Relaxed structures from a DFT study of an As vacancy near the interface of Al2O3 on In-terminated InAs(001)

They can include metastable forms and reference structures, such as a clean host or a free molecule. Learned potentials proposed many of the starting structures, and made any amorphous part.

A periodic cell (Al62As39H2In48O104, charge +2, net moment 1 μB), relaxed in r2SCAN:
255
Lattice="12.2171 0 0 0 12.2171 0 -0.1269 -0.2775 28.9809" pbc="T T T"
In 3.283 5.453 0.004
In 2.674 0.199 0.314
In 6.299 8.737 0.498
In 11.937 9.064 0.504
In 6.163 3.007 0.595
In 8.947 6.13 0.572
In 9.206 11.848 0.629
As 1.362 4.213 1.42
As 4.416 7.341 1.643
As 4.397 1.513 1.848
As 1.445 10.611 1.783
As 10.71 1.375 1.873
As 7.381 10.613 1.985
As 7.521 4.597 2.133
As 10.617 7.45 2.081
In 0.073 5.838 3.223
In 2.995 9.007 3.214
In 2.849 3.046 3.31
In 5.886 -0.033 3.435
In 9.14 2.961 3.372
In 9.03 9.074 3.413
In 0.006 12.116 3.429
In 5.882 6.075 3.488
As 1.474 7.489 4.799
As 1.471 1.471 4.938
As 7.535 1.454 4.883
As 4.392 4.479 4.944
As 10.691 4.474 4.878
As 4.422 10.546 4.887
As 10.587 10.629 4.899
As 7.479 7.594 4.954
In 9.054 5.987 6.333
In 12.134 9.046 6.319
In 12.094 2.923 6.444
In 6.014 2.975 6.429
In 2.965 12.122 6.436
In 9.038 12.143 6.438
In 2.965 6.076 6.45
In 5.985 9.117 6.482
As 7.563 4.513 7.949
As 10.503 7.598 7.894
As 1.413 10.572 7.917
As 4.479 1.456 7.981
As 10.554 1.464 7.988
As 1.431 4.475 7.955
As 4.494 7.56 8.018
As 7.51 10.651 8.008
In 0.12 6.323 9.195
In 12.074 12.09 9.414
In 3.004 3.037 9.521
In 6.033 5.997 9.51
In 9.006 9.097 9.534
In 3.004 9.165 9.488
In 6.03 -0.002 9.551
In 9.192 3.144 9.561
As 1.401 1.446 10.934
As 7.559 1.615 11.035
As 1.466 7.606 11.01
As 10.553 10.649 10.998
As 4.518 4.487 11.099
As 7.49 7.552 11.056
As 4.483 10.679 11.079
In 9.014 -0.005 12.477
In -0.051 9.189 12.471
In 2.951 0.014 12.565
In 2.995 6.085 12.55
In 5.868 8.991 12.629
In 5.991 2.943 12.702
In 0.135 2.511 12.925
In 8.516 6.574 13.293
As 7.439 10.722 13.939
As 1.491 4.418 14.049
As 10.844 7.603 14.037
As 1.262 10.864 14.036
As 4.408 7.47 14.248
As 10.519 1.26 14.295
As 4.499 1.363 14.269
As 7.319 4.503 14.37
H 7.73 7.781 14.373
In 9.245 9.385 15.232
In 2.926 9.413 15.349
In 8.847 2.803 15.601
In 3.263 3.216 15.621
In 0.057 5.962 15.555
In 6.028 11.953 15.806
In 11.92 11.927 16.023
O 7.33 1.458 16.238
O 4.726 10.115 16.247
O 11.075 10.009 16.315
In 6.036 5.815 16.39
O 10.664 5.449 16.614
O 4.129 4.795 16.671
O 6.79 7.855 16.669
O 1.587 6.599 16.94
Al 5.267 8.663 17.106
O 1.492 -0.054 17.204
O 8.348 10.171 17.191
O 2.434 2.547 17.429
O 1.877 9.447 17.396
Al 9.439 6.15 17.542
O 4.367 7.235 17.536
O 9.419 3.015 17.592
O 7.848 5.295 17.551
O 9.488 7.946 17.594
O 11.625 1.325 17.679
Al 3.162 5.936 17.702
Al 10.75 9.23 17.849
Al 7.779 8.622 17.935
Al 7.3 1.369 17.983
Al 1.12 1.477 18.012
O 6.127 0.041 18.074
Al 1.316 7.943 18.052
Al 2.002 10.945 18.344
O 6.013 9.489 18.522
O 8.805 0.667 18.593
Al 8.783 11.155 18.58
Al 8.417 3.958 18.701
Al 10.356 1.98 18.774
O 6.951 2.878 18.835
O 11.972 8.363 18.814
O 10.493 10.695 18.814
O 3.562 11.15 18.949
O 2.594 4.785 19.037
Al 5.239 11.063 18.974
Al 2.92 3.057 19.076
O 9.57 5.581 19.269
O 2.326 7.283 19.308
O 5.501 5.089 19.424
O 7.535 7.596 19.421
O 1.67 1.91 19.696
O 11.742 3.342 19.676
O 8.128 10.085 19.84
O 0.879 11.407 19.792
Al 6.247 6.486 19.996
O 4.314 2.57 20.07
O 9.344 3.138 20.093
Al 5.844 3.52 20.069
O 0.001 6.037 20.162
Al 11.315 11.459 20.156
O 10.77 0.917 20.334
Al 10.892 4.771 20.251
Al 6.574 9.093 20.322
Al 1.755 5.606 20.408
O 5.201 7.842 20.391
Al 11.623 7.704 20.506
Al 3.473 7.823 20.519
Al 8.94 6.581 20.726
O 5.62 10.653 20.75
O 9.883 8.075 20.822
Al 0.556 2.686 21.002
O 2.958 9.349 21.209
Al 1.651 -0.119 21.304
O 7.371 6.056 21.302
Al 9.972 2.143 21.418
Al 8.983 9.691 21.394
O 1.491 4.16 21.531
O 2.984 6.422 21.477
O 10.642 10.478 21.492
O 3.397 -0.025 21.551
O 5.968 1.009 21.634
Al 4.251 1.566 21.609
O 6.698 3.539 21.615
O 10.079 5.488 21.693
O 0.308 8.185 21.888
Al 4.107 10.536 21.905
O 7.396 8.785 21.975
O 1 1.284 22.075
O 11.324 2.794 22.335
O 8.318 11.175 22.264
Al 6.612 11.677 22.273
O 0.863 10.89 22.356
O 8.758 1.668 22.541
Al 1.646 9.284 22.459
Al 7.02 2.116 22.634
Al 7.019 5.12 22.755
O 3.854 2.612 22.907
Al 3.94 6.36 22.944
O 5.204 5.124 22.962
O 4.796 7.859 23.109
Al 11.464 10.762 23.057
O 5.372 10.837 23.155
Al 1.347 4.55 23.295
O -0.005 5.627 23.408
Al 6.499 8.117 23.412
Al 8.966 0.118 23.523
O 10.863 0.203 23.465
Al -0.002 1.582 23.534
O 8.487 4.412 23.486
Al 10.302 5.214 23.506
O 3.016 10.345 23.562
O 7.12 0.481 23.81
Al -0.005 7.464 23.754
O 1.778 8.186 23.803
Al 4.754 3.685 23.898
O 2.736 5.496 24.009
O 7.159 6.577 24.013
O 11.545 9.368 24.115
O 6.349 2.835 24.17
O 0.953 3.096 24.214
O 10.361 6.877 24.224
Al 4.261 11.268 24.419
O 4.502 0.645 25.027
O 6.546 9.042 24.984
Al 2.679 9.134 25.029
O 8.941 11.246 24.968
Al 8.36 3.612 25.071
O 0.719 0.827 25.157
O 10.128 4.106 25.176
Al 6.482 1.241 25.343
O 4.498 4.521 25.513
O 0.308 7.501 25.64
Al 7.464 10.427 25.572
Al 3.329 5.889 25.682
O 3.574 7.687 25.721
O 8.188 1.978 25.835
Al 1.303 2.421 25.812
Al 7.308 6.378 25.806
O 4.197 10.118 25.764
Al 11.992 9.277 25.865
Al 10.441 6.946 25.98
O 1.448 10.106 25.978
O 7.273 4.589 26.134
Al 5.186 8.388 26.205
O 6.437 11.71 26.243
O 11.402 10.932 26.361
Al 0.718 11.753 26.382
O 8.749 7.079 26.503
Al 4.088 1.377 26.588
O 2.783 2.413 26.623
O 5.861 6.847 26.629
Al 9.715 11.096 26.602
O 5.635 2.231 26.679
Al 5.66 4.033 26.746
Al 10.924 4.014 26.739
O 10.693 8.489 26.867
O 0.192 3.108 26.957
O 2.245 5.635 27.044
O 11.36 5.706 26.986
O 8.378 9.941 26.975
Al 0.716 6.588 27.135
Al 5.074 10.958 27.108
Al 8.725 1.779 27.555
O 4.008 -0.032 27.712
O 9.497 0.2 27.687
O 5.462 9.381 27.733
O 10.058 2.903 27.816
Al 9.092 8.551 27.767
O 0.967 0.37 27.948
H 9.117 5.006 28.113
O 5.005 4.252 28.372
O 0.899 7.613 28.481
O 7.552 1.63 28.806
In 11.917 2.055 28.755
O 10.029 9.782 28.919
O 8.027 7.74 28.96

A periodic cell (Al62As39H2In48O104, charge +3), relaxed in r2SCAN:
255
Lattice="12.2171 0 0 0 12.2171 0 -0.1269 -0.2775 28.9809" pbc="T T T"
In 2.676 0.192 0.309
In 8.942 6.119 0.545
In 6.29 8.72 0.484
In 11.931 9.062 0.478
In 6.161 2.981 0.571
In 9.179 11.858 0.612
As 1.354 4.205 1.404
As 4.408 7.332 1.636
As 4.392 1.506 1.844
As 1.438 10.605 1.772
As 10.701 1.365 1.868
As 7.366 10.605 1.97
As 7.513 4.584 2.108
As 10.613 7.438 2.053
In 0.084 5.846 3.185
In 2.987 9.001 3.195
In 9.126 2.948 3.339
In 2.826 3.033 3.285
In 9.018 9.057 3.37
In 0.004 12.113 3.411
In 5.872 12.167 3.421
In 5.885 6.068 3.462
As 10.688 4.473 4.83
As 1.466 7.491 4.789
As 7.523 1.447 4.865
As 1.459 1.467 4.938
As 4.36 4.488 4.905
As 7.472 7.59 4.94
As 4.407 10.539 4.881
As 10.582 10.607 4.862
In 9.098 6.005 6.275
In 12.129 9.051 6.302
In 5.945 2.96 6.355
In 12.103 2.972 6.408
In 2.956 6.079 6.435
In 2.954 12.116 6.427
In 9.024 12.097 6.378
In 5.974 9.111 6.467
As 10.592 1.418 7.927
As 7.476 4.579 7.851
As 10.505 7.598 7.886
As 1.398 10.579 7.917
As 4.467 1.452 7.976
As 1.425 4.488 7.962
As 4.475 7.567 8.011
As 7.498 10.65 7.994
In 8.706 2.715 9.131
In 0.176 6.397 9.17
In 5.978 -0.05 9.546
In 2.992 3.031 9.516
In 5.989 6.017 9.532
In 8.988 9.088 9.512
In 2.993 9.176 9.49
In 12.078 12.069 9.459
As 1.391 1.456 10.95
As 7.496 7.54 11.042
As 1.466 7.63 11.037
As 10.542 10.62 10.997
As 7.499 1.554 11.101
As 4.496 4.485 11.098
As 4.479 10.655 11.102
In 9.055 -0.035 12.501
In 12.152 9.194 12.511
In 2.956 0.012 12.57
In 2.996 6.097 12.56
In 5.958 2.994 12.744
In 5.893 8.966 12.655
In 0.212 2.457 13.028
In 8.499 6.583 13.307
As 7.444 10.727 13.948
As 1.508 4.432 14.075
As 10.818 7.605 14.065
As 1.259 10.882 14.05
As 10.519 1.258 14.323
As 4.495 1.368 14.281
As 4.398 7.476 14.26
H 7.64 7.802 14.294
As 7.314 4.521 14.404
In 9.253 9.412 15.272
In 2.929 9.429 15.361
In 8.85 2.82 15.622
In 3.277 3.228 15.65
In 0.056 5.965 15.579
In 6.037 11.963 15.823
In 11.921 11.933 16.06
O 7.338 1.466 16.248
O 4.745 10.119 16.235
O 11.094 10.009 16.333
In 6.035 5.824 16.458
O 10.647 5.455 16.608
O 4.132 4.796 16.705
O 6.834 7.877 16.662
O 1.596 6.607 16.942
Al 5.302 8.673 17.095
O 1.5 -0.051 17.216
O 8.36 10.191 17.197
O 2.44 2.545 17.44
O 1.888 9.455 17.397
O 4.422 7.223 17.514
O 9.431 3.023 17.605
O 7.854 5.303 17.572
Al 9.441 6.164 17.559
O 9.507 7.961 17.618
O 11.633 1.329 17.688
Al 3.172 5.956 17.74
Al 10.774 9.234 17.873
Al 7.308 1.375 17.996
Al 1.128 1.479 18.029
Al 7.797 8.641 17.956
O 6.133 0.047 18.078
Al 1.333 7.95 18.056
Al 2.012 10.949 18.358
O 6.027 9.495 18.523
O 8.814 0.675 18.605
Al 8.8 11.166 18.592
Al 8.43 3.963 18.719
Al 10.367 1.987 18.789
O 6.96 2.886 18.843
O 11.999 8.37 18.834
O 10.51 10.705 18.824
O 3.575 11.149 18.95
Al 5.251 11.067 18.983
Al 2.927 3.055 19.087
O 2.597 4.781 19.053
O 9.585 5.584 19.279
O 2.389 7.279 19.269
O 5.508 5.096 19.424
O 7.542 7.597 19.426
O 1.679 1.91 19.709
O 11.753 3.344 19.683
O 8.142 10.076 19.836
O 0.891 11.409 19.803
Al 6.258 6.489 20.006
O 4.323 2.572 20.075
O 9.355 3.141 20.104
Al 5.849 3.526 20.075
O 0.021 6.041 20.167
Al 11.328 11.464 20.174
O 10.781 0.922 20.344
Al 10.908 4.775 20.262
Al 6.582 9.093 20.329
Al 1.763 5.587 20.428
O 5.211 7.844 20.394
Al 11.633 7.704 20.522
Al 3.485 7.827 20.526
Al 8.952 6.581 20.739
O 9.893 8.076 20.827
O 5.63 10.653 20.754
Al 0.562 2.681 21.015
O 2.96 9.35 21.21
Al 1.66 -0.121 21.32
O 7.382 6.056 21.309
Al 9.98 2.147 21.43
Al 8.99 9.691 21.4
O 1.497 4.153 21.547
O 2.979 6.431 21.481
O 10.648 10.478 21.502
O 3.406 -0.027 21.556
O 5.975 1.011 21.635
Al 4.258 1.565 21.614
O 6.702 3.544 21.621
O 10.095 5.493 21.702
O 0.316 8.184 21.902
Al 4.114 10.533 21.911
O 7.405 8.787 21.98
O 1.008 1.282 22.087
O 11.333 2.795 22.344
O 8.322 11.182 22.257
Al 6.616 11.68 22.276
O 0.866 10.889 22.365
O 8.763 1.675 22.549
Al 1.654 9.285 22.471
Al 7.024 2.119 22.638
Al 7.023 5.123 22.763
O 3.86 2.611 22.911
Al 3.941 6.365 22.948
O 5.205 5.129 22.962
O 4.798 7.864 23.105
Al 11.469 10.76 23.069
O 5.378 10.838 23.159
Al 1.349 4.547 23.31
O 0 5.626 23.419
Al 6.502 8.119 23.415
Al 8.97 0.121 23.52
O 10.868 0.204 23.473
Al 0.005 1.58 23.544
O 8.493 4.417 23.49
Al 10.308 5.216 23.517
O 3.021 10.345 23.565
O 7.123 0.483 23.812
Al 0.002 7.463 23.765
O 1.784 8.185 23.816
Al 4.758 3.688 23.898
O 2.739 5.496 24.012
O 7.159 6.58 24.019
O 11.549 9.365 24.127
O 6.354 2.84 24.175
O 0.957 3.093 24.228
O 10.367 6.878 24.237
Al 4.264 11.272 24.422
O 4.509 0.648 25.034
O 6.55 9.042 24.989
Al 2.688 9.134 25.038
O 8.943 11.245 24.962
Al 8.362 3.613 25.073
O 0.728 0.823 25.165
O 10.131 4.105 25.183
Al 6.484 1.242 25.346
O 4.502 4.522 25.515
Al 7.468 10.428 25.572
Al 3.332 5.888 25.683
O 0.311 7.497 25.652
O 3.584 7.685 25.725
O 8.189 1.98 25.84
Al 1.308 2.417 25.823
Al 7.316 6.383 25.813
O 4.201 10.121 25.766
Al 11.999 9.272 25.875
Al 10.45 6.947 25.993
O 1.454 10.101 25.99
O 7.278 4.593 26.136
Al 5.193 8.387 26.208
O 6.444 11.712 26.246
O 11.407 10.926 26.366
Al 0.723 11.747 26.386
O 8.756 7.09 26.509
Al 4.093 1.38 26.595
O 2.785 2.414 26.642
O 5.873 6.851 26.645
Al 9.721 11.106 26.589
O 5.642 2.233 26.692
Al 5.666 4.038 26.746
Al 10.924 4.012 26.746
O 10.71 8.483 26.9
O 0.188 3.098 26.964
O 2.248 5.628 27.044
O 11.363 5.702 27
O 8.391 9.948 26.974
Al 0.72 6.581 27.145
Al 5.079 10.96 27.108
Al 8.729 1.777 27.554
O 4.013 -0.03 27.716
O 9.518 0.207 27.68
O 5.465 9.384 27.733
O 10.052 2.908 27.828
Al 9.094 8.557 27.775
O 0.965 0.363 27.955
H 9.08 4.996 28.082
O 5.01 4.249 28.374
O 0.913 7.593 28.501
In 11.902 2.036 28.747
O 7.565 1.593 28.817
O 10.015 9.783 28.942
In 3.156 5.162 28.976
O 8.027 7.74 28.965

A periodic cell (Al62As39H2In48O104, charge +3), relaxed in r2SCAN:
255
Lattice="12.2171 0 0 0 12.2171 0 -0.1269 -0.2775 28.9809" pbc="T T T"
In 2.683 0.194 0.31
In 6.299 8.728 0.493
In 11.943 9.037 0.493
In 6.173 3.007 0.585
In 8.943 6.131 0.589
In 9.208 11.84 0.619
As 1.376 4.195 1.426
As 4.417 7.329 1.643
As 4.407 1.515 1.846
As 1.447 10.595 1.774
As 10.713 1.359 1.879
As 7.381 10.614 1.984
As 10.617 7.449 2.104
As 7.511 4.596 2.155
In 0.07 5.804 3.231
In 2.989 8.992 3.22
In 2.867 3.043 3.329
In 5.894 -0.028 3.444
In 9.16 2.963 3.381
In 9.03 9.087 3.433
In 0 12.078 3.434
In 5.863 6.072 3.508
As 1.458 7.475 4.795
As 1.474 1.447 4.918
As 7.543 1.465 4.885
As 10.691 4.471 4.902
As 4.414 10.55 4.88
As 10.591 10.62 4.945
As 4.365 4.495 4.982
As 7.447 7.618 4.953
In 9.047 6.044 6.35
In 12.12 8.981 6.389
In 9.056 -0.043 6.479
In 12.158 2.911 6.469
In 6.029 2.988 6.45
In 2.89 6.06 6.524
In 5.964 9.134 6.514
In 2.966 12.112 6.461
As 7.574 4.532 7.947
As 1.38 10.584 7.921
As 4.474 1.472 7.976
As 10.546 1.528 8.012
As 1.336 4.526 8.015
As 10.54 7.53 7.952
As 4.458 7.565 8.018
As 7.503 10.681 8.012
In 12.046 12.102 9.444
In 2.96 3.055 9.489
In 6.011 5.995 9.518
In 2.873 9.064 9.523
In 9.015 9.075 9.496
In 6.085 0.079 9.582
In 9.453 3.464 9.576
In 11.654 5.656 9.552
As 1.204 7.426 10.842
As 1.401 1.447 10.932
As 7.683 1.794 10.966
As 7.471 7.57 11.031
As 10.52 10.646 10.997
As 4.444 10.691 11.001
As 4.472 4.503 11.081
In -0.052 9.116 12.435
In 9.009 0.065 12.455
In 2.892 6.16 12.462
In 2.954 -0.002 12.555
In 5.86 9.04 12.587
In 6.01 2.975 12.686
In 0.177 2.523 12.948
In 8.447 6.622 13.313
As 7.428 10.777 13.901
As 1.502 4.459 14.039
As 10.788 7.619 14.05
As 1.219 10.857 13.986
As 4.312 7.551 14.139
As 4.496 1.384 14.237
As 10.521 1.293 14.29
H 7.636 7.864 14.314
As 7.261 4.549 14.403
In 9.237 9.446 15.224
In 2.899 9.471 15.368
In 0.04 5.974 15.548
In 8.84 2.845 15.602
In 3.258 3.231 15.611
In 6.022 11.983 15.789
In 11.912 11.944 16.027
O 7.335 1.477 16.226
O 4.732 10.115 16.221
O 11.078 10.024 16.313
In 6.035 5.78 16.531
O 10.658 5.436 16.607
O 4.113 4.788 16.692
O 6.815 7.844 16.654
O 1.577 6.61 16.927
Al 5.292 8.665 17.071
O 1.492 -0.051 17.193
O 8.355 10.169 17.177
O 2.431 2.547 17.415
O 1.875 9.46 17.385
O 4.402 7.215 17.47
O 9.425 3.013 17.591
O 7.871 5.29 17.581
Al 9.458 6.152 17.558
O 9.507 7.946 17.611
O 11.625 1.324 17.677
Al 3.148 5.956 17.712
Al 10.763 9.232 17.847
Al 7.794 8.616 17.928
Al 7.307 1.371 17.971
Al 1.121 1.481 18.007
Al 1.323 7.951 18.044
O 6.132 0.041 18.051
Al 2.002 10.956 18.345
O 6.018 9.485 18.502
O 8.81 0.663 18.58
Al 8.79 11.152 18.571
Al 8.436 3.947 18.717
Al 10.35 1.967 18.773
O 6.957 2.876 18.828
O 11.991 8.375 18.82
O 10.5 10.696 18.811
O 3.569 11.151 18.929
O 2.595 4.783 19.04
Al 5.246 11.061 18.956
Al 2.924 3.056 19.061
O 9.598 5.578 19.279
O 2.39 7.285 19.252
O 5.533 5.098 19.387
O 7.542 7.595 19.413
O 1.677 1.911 19.688
O 11.752 3.347 19.685
O 8.135 10.079 19.827
O 0.886 11.407 19.791
Al 6.266 6.487 20.004
O 4.32 2.579 20.06
O 9.345 3.117 20.09
Al 5.851 3.524 20.056
O 0.029 6.052 20.161
Al 11.321 11.456 20.157
O 10.777 0.913 20.331
Al 10.927 4.784 20.258
Al 6.581 9.093 20.31
Al 1.767 5.585 20.419
O 5.21 7.838 20.381
Al 11.635 7.715 20.512
Al 3.484 7.828 20.51
Al 8.961 6.573 20.736
O 5.625 10.651 20.733
O 9.893 8.073 20.824
Al 0.566 2.679 21.004
O 2.962 9.349 21.201
Al 1.658 -0.126 21.308
O 7.388 6.055 21.304
Al 9.984 2.141 21.419
Al 8.987 9.69 21.387
O 3.405 -0.027 21.541
O 1.5 4.152 21.54
O 2.983 6.431 21.468
O 10.649 10.472 21.491
O 5.976 1.011 21.622
Al 4.258 1.566 21.598
O 6.703 3.545 21.605
O 10.102 5.485 21.7
O 0.318 8.187 21.895
Al 4.116 10.535 21.893
O 7.4 8.786 21.967
O 1.012 1.28 22.075
O 8.323 11.179 22.248
O 11.336 2.787 22.339
Al 6.618 11.68 22.264
O 0.869 10.886 22.357
O 8.766 1.673 22.541
Al 1.659 9.284 22.466
Al 7.027 2.119 22.624
Al 7.026 5.122 22.758
O 3.866 2.609 22.901
Al 3.943 6.364 22.937
O 5.208 5.128 22.951
O 4.801 7.861 23.099
O 5.379 10.835 23.143
Al 11.47 10.754 23.058
Al 1.354 4.543 23.303
O 0.006 5.623 23.415
Al 6.504 8.118 23.407
Al 8.971 0.119 23.511
O 10.87 0.197 23.464
Al 0.007 1.575 23.534
O 8.496 4.416 23.484
Al 10.313 5.209 23.514
O 3.023 10.341 23.559
O 7.124 0.481 23.801
Al 0.006 7.46 23.761
O 1.788 8.181 23.808
Al 4.763 3.686 23.89
O 2.745 5.493 24.003
O 7.162 6.579 24.014
O 11.552 9.362 24.123
O 6.362 2.84 24.164
O 0.963 3.088 24.22
O 10.372 6.872 24.236
Al 4.27 11.264 24.413
O 4.514 0.639 25.028
O 6.554 9.039 24.983
Al 2.69 9.13 25.032
O 8.943 11.247 24.955
Al 8.364 3.606 25.065
O 0.729 0.817 25.16
O 10.136 4.093 25.174
Al 6.489 1.237 25.337
O 4.51 4.518 25.507
Al 7.474 10.421 25.571
Al 3.339 5.884 25.676
O 0.321 7.494 25.65
O 3.587 7.682 25.721
O 8.194 1.973 25.834
Al 1.314 2.411 25.815
Al 7.32 6.379 25.808
O 4.206 10.116 25.761
Al 12 9.268 25.872
Al 10.452 6.939 25.992
O 1.456 10.097 25.986
O 7.286 4.588 26.134
Al 5.197 8.383 26.205
O 6.45 11.706 26.243
O 11.408 10.923 26.367
Al 0.726 11.743 26.383
O 8.76 7.081 26.512
Al 4.1 1.374 26.589
O 2.791 2.405 26.634
O 5.876 6.846 26.637
Al 9.722 11.114 26.578
O 5.646 2.23 26.678
Al 5.672 4.033 26.74
Al 10.933 4 26.735
O 10.719 8.472 26.901
O 0.199 3.092 26.962
O 2.256 5.621 27.037
O 11.368 5.691 26.987
O 8.406 9.942 26.969
Al 0.724 6.57 27.138
Al 5.084 10.956 27.104
Al 8.73 1.779 27.553
O 4.02 -0.034 27.716
O 9.51 0.201 27.685
O 5.473 9.38 27.732
O 10.063 2.901 27.82
Al 9.104 8.55 27.776
O 0.971 0.357 27.953
H 9.121 4.993 28.142
O 5.016 4.25 28.37
O 0.914 7.558 28.514
In 11.914 2.034 28.749
O 7.568 1.627 28.816
In 3.16 5.167 28.973
O 8.033 7.74 28.971
O 10.027 9.759 28.956
